{"compound": "Ga4 Mg4 N3 P1", "space_group": "I4mm, tetragonal", "method": "r²SCAN", "remark": "doubtful: the cell and its end members may not have kept one structure", "ΔE_mix vs. P4/nmm MgGaN and P4/nmm MgGaP [meV atom⁻¹]": 107.7}
{"compound": "Mg4Ga4P3N", "space_group": "I4mm", "method": "PET-OMAD-S (machine-learned potential)", "remark": "doubtful: the cell and its end members may not have kept one structure", "ΔE_mix vs. P4/nmm MgGaN and P4/nmm MgGaP [meV atom⁻¹]": 67.95}